crystal & space group & case & method & result \\
\hline
Zn2HfSnO6 & P21/c, no. 14 & (010) plane strained biaxially by +3% & PBEsol & hole mass (harmonic mean over directions) 1.331 m_e; energy relative to the unstrained cell 18.62 meV/atom; mean in-plane stress, positive in tension 8.901 GPa \\
In4Ga4SSe7 & P3m1, no. 156 & - & PBEsol+D3 & hole mass (harmonic mean over directions) 0.397 m_e \\